[HSE06 (partly with r2SCAN force constants) + T-matrix and Boltzmann transport] monoclinic zirconia, vacant O lattice site, threefold O site, charge +2, no free-carrier scattering, 1e20 defects/cm³, averaged over directions (remark: the same calculation in r2SCAN missed its lab check on dopants that give free carriers; the defect's scattering is probably a little low; the host's anharmonic force constants fit less well than usual; a lower structure may have been missed; this charge state may not be the stable one): reduction of the lattice thermal conductivity at 300 K = 17 %, added thermal resistivity at 300 K = 19 m K/kW
[transition-state theory on r2SCAN+rVV10 with PBEsol's prefactor] zirconium adatom on rhodium (110) (remark: this method missed its lab check on barriers; the adatom is metastable, as it's lower once it enters or rearranges the surface; the slab's magnetism may be an artefact): rate per path of hopping in the easiest direction (25 °C) = 1e+09 s⁻¹, rate per path of hopping in the easiest direction (100 °C) = 4.3e+09 s⁻¹, rate per path of hopping in the easiest direction (250 °C) = 2.3e+10 s⁻¹, rate per path of hopping in the easiest direction (400 °C) = 5.7e+10 s⁻¹
[HSE06 on r2SCAN+rVV10 geometries] antipolar orthorhombic (Pbca) HfO2 co-doped with 6.25 cat.% Y and 6.25 cat.% Ta, clamped to the polar phase's (001) plane at 0% biaxial strain, in its own lowest orientation, one quasi-random Hf28Y2Ta2O64 cell (remark: not checked against measurements): energy relative to the polar Pca21 film = -10.1 meV per formula unit
[HSE06+D3(BJ)] O vacancy with 2 La in place of 2 Hf beside it near the interface of amorphous HfO2 on monolayer MoS2, 1.1 Å into the amorphous HfO2 from interface 1 (remark: one site in one model; the defect moves or rebonds away from this site): net spin moment (charge state +1) = 1 μB, largest Hirshfeld spin of one atom, on O (charge state +1) = 0.45 μB
[RPBE//rev-vdW-DF2] cyclo[CH2CH2CH2CH2CH2CH2CH2CH]* dissociating to cyclo[CH2CH2CH2CH2CH2CH2CHCH]* + H* on the θ-phase CuAl2(101) surface with Al/Cu termination (remark: not checked against measurements): reaction energy (each species adsorbed separately) = 0.31 eV
[HSE06] wurtzite ZnO [P63mc], Ag on Zn's site next to Sn on Zn's site, charge +2, spin 1/2, about C1 symmetry, nucleus: Zn with 4 O at 1.96 to 1.98 Å, 3.44 Å from the atom with the most spin (remark: the isotropic part lacks core polarization): principal ⁶⁷Zn hyperfine value (smallest in size) = -4.98 MHz, principal ⁶⁷Zn hyperfine value (middle in size) = -5.74 MHz, principal ⁶⁷Zn hyperfine value (largest in size) = -7.35 MHz
[HSE06 ΔSCF on r2SCAN+rVV10 geometries] clean (111) surface of Cu2O, N atom (in C8H21N2Si; bonded to 2 C and Si) of reacted SiH2(NEt2)2 (split into C8H21N2Si (on Cu and O) and H (on Cu)), coverage 0.81 per nm² (remark: its lab check passed, but had no case like this; another termination may be more stable; the surface is metastable, as it has a lower form; includes a rearrangement of the slab; other products may be lower): core-level N 1s binding energy (from the vacuum level of the adsorbate-free surface, calibrated to one measured line) = 404.00 eV
[ωB97X-D3(BJ)] gaseous MoH(C6H6)(CH3O)(CO)2: dipole moment = 4.93 D